C11b-WSi2 (114)[1-10] STGB with interstitial O, area per solute atom of 0.82 nm²; DFT (PBEsol) (remark: not checked against measurements); E_seg,min (bulk interstitial reference in WSi2, negative = bound) -2.54 eV
interstitial O at the coincidence interface of tetragonal WSi2(110) with Si-terminated 3C-SiC(111), one solute atom per 0.71 nm², matched at 4:9 surface cells, rotated by 0.2°, SiC strained by -1.7% and -2.5%; r2SCAN meta-GGA (remark: not checked against measurements; an idealized interface, with no sites tried inside the SiC); E_seg,min (bulk interstitial reference in WSi2, negative = bound) -4.81 eV